Calculated properties

SevenNet-0 (machine-learned potential) gives SnCaO$_3$ (10$\bar{1}$1) (R$\bar{3}$, No. 148) (thickness t = 4.5 Å) an E$_{surf}$ of 0.9 J m-2.
r2SCAN+SOC predicts that In$_2$Te (0001) (P$\bar{3}$m1, No. 164) (thickness t = 22.1 Å) has an E$_{surf}$ of 0.3 J m-2.
r²SCAN predicts that Zn$_4$MgS$_4$Se (100) (Imm2, No. 44) (thickness t = 3.9 Å) has an E$_{surf}$ of 0.4 J m-2.
HSE predicts that Hf$_2$Si (100) (I4/mcm, No. 140) (thickness t = 13.0 Å) (remark: doubtful: it includes the strain energy of another functional's geometry) has an E$_{surf}$ of 2.8 J m-2.
HSE predicts that Ni$_5$PdPt$_4$ (101) (P4/mmm, No. 123) (thickness t = 10.6 Å) (remark: doubtful: it includes the strain energy of another functional's geometry) has an E$_{surf}$ of 1.6 J m-2.
HSE predicts that Pt$_6$ScMg$_8$ (0001) (R$\bar{3}$, No. 148) (thickness t = 10.8 Å) (remark: doubtful: it includes the strain energy of another functional's geometry) has an E$_{surf}$ of 0.9 J m-2.
HSE predicts that Cd$_3$Mg$_2$Se$_2$Te$_3$ (010) (Imm2, No. 44) (thickness t = 4.5 Å) has an E$_{surf}$ of 0.3 J m-2.
SevenNet-0 (machine-learned potential) predicts that the (110) surface of CoFe (Pm-3m) (9.9 Å film) has an E$_{surf}$ of 2.0 J m-2.
GGA-PBEsol predicts that MgZn2-type Zn$_2$Ti (10$\bar{1}$0) (thickness t = 4.3 Å) has an E$_{surf}$ of 1.8 J m-2.
HSE gives HgScRbBr$_6$ (11$\bar{2}$0) (P312, No. 149) (thickness t = 14.1 Å) an E$_{surf}$ of 0.1 J m-2.
SevenNet-0+D3(BJ) (machine-learned potential) predicts that RhAsTe (001) (P2$_1$3, No. 198) (thickness t = 15.4 Å) has an E$_{surf}$ of 1.1 J m-2.
r²SCAN gives Y$_4$LaAs$_5$ (100) (C2/m, No. 12) (thickness t = 11.9 Å) an E$_{surf}$ of 1.7 J m-2.
SevenNet-l3i5 (machine-learned potential) predicts that In$_2$Au$_3$Pd$_4$ (100) (C2/m, No. 12) (thickness t = 8.3 Å) has an E$_{surf}$ of 1.1 J m-2.
Stillinger-Weber (force field) predicts that Hg$_3$CdSe$_2$Te$_2$ (11$\bar{2}$0) (R3m, No. 160) (thickness t = 11.2 Å) has an E$_{surf}$ of 0.5 J m-2.
HSE gives the (001) surface of RaAg2SnSe4 (I222) (8.5 Å film) an E$_{surf}$ of 0.2 J m-2.
r2SCAN+SOC predicts that ZnTi$_5$Sb$_2$ (101) (I4/mcm, No. 140) (thickness t = 11.4 Å) (remark: doubtful: it includes the strain energy of another functional's geometry) has an E$_{surf}$ of 1.6 J m-2.
r²SCAN gives the (11-20) surface of BaMgPdAl (R3m) (6.7 Å film) an E$_{surf}$ of 0.8 J m-2.
r2SCAN+rVV10 gives Cd$_2$Hg (001) (I4/mmm, No. 139) (thickness t = 17.3 Å) (remark: doubtful: it includes the strain energy of another functional's geometry) an E$_{surf}$ of 1.0 J m-2.
PET-OMAD-S (machine-learned potential) gives PtLa$_2$Se (11$\bar{2}$0) (P6$_3$/mmc, No. 194) (thickness t = 6.2 Å) an E$_{surf}$ of 0.8 J m-2.
MACE-MPA-0 (machine-learned potential) predicts that Ag$_5$Au$_6$Ge (010) (C2/m, No. 12) (thickness t = 13.0 Å) has an E$_{surf}$ of 0.8 J m-2.
PET-OMAD-S (machine-learned potential) gives Al$_3$IrCa$_3$Si$_2$ (10$\bar{1}$0) (P$\bar{6}$2m, No. 189) (thickness t = 11.8 Å) an E$_{surf}$ of 1.1 J m-2.
r²SCAN gives AgRb$_2$PS$_4$ (001) (P$\bar{1}$, No. 2) (thickness t = 10.1 Å) an E$_{surf}$ of 0.2 J m-2.
SOGGA gives the (001) surface of TaPt3Ni (C2/c) (8.9 Å film) (remark: doubtful: it includes the strain energy of another functional's geometry) an E$_{surf}$ of 2.4 J m-2.
MACE-MPA-0 (machine-learned potential) gives USbSe (100) (P4/nmm, No. 129) (thickness t = 4.1 Å) an E$_{surf}$ of 0.5 J m-2.
HSE predicts that Cu$_2$ScMg (10$\bar{1}$0) (P6$_3$/mmc, No. 194) (thickness t = 3.8 Å) (remark: doubtful: it includes the strain energy of another functional's geometry) has an E$_{surf}$ of 1.6 J m-2.
PET-OMAD-S (machine-learned potential) predicts that InTl$_4$I$_5$ (010) (Immm, No. 71) (thickness t = 10.3 Å) has an E$_{surf}$ of 0.1 J m-2.
LDA predicts that ZrCaP$_2$ (11$\bar{2}$0) (R3m, No. 160) (thickness t = 7.6 Å) (remark: doubtful: it includes the strain energy of another functional's geometry) has an E$_{surf}$ of 1.2 J m-2.
MACE-MPA-0 (machine-learned potential) gives ZnRu$_4$Hf$_5$ (110) (P4/mmm, No. 123) (thickness t = 9.1 Å) an E$_{surf}$ of 1.9 J m-2.
r²SCAN gives SnCs$_2$Cl$_2$I$_2$ (100) (I4/mmm, No. 139) (thickness t = 11.1 Å) an E$_{surf}$ of 0.1 J m-2.
r²SCAN gives Sn$_3$NiPd$_2$La$_3$ (10$\bar{1}$0) (P$\bar{6}$2m, No. 189) (thickness t = 6.6 Å) an E$_{surf}$ of 1.1 J m-2.
HISS+SOC predicts that the (010) surface of SnGeBi2Se5 (Cm) (8.7 Å film) (remark: doubtful: it includes the strain energy of another functional's geometry) has an E$_{surf}$ of 0.2 J m-2.
r2SCAN+SOC predicts that Pd$_5$Mo (010) (Cmmm, No. 65) (thickness t = 11.6 Å) has an E$_{surf}$ of 1.5 J m-2.